Calculated properties

formula	space group	functional	theoretical min. direct gap [eV]
Ag2LiO4V	C2/c	HSE06	2.72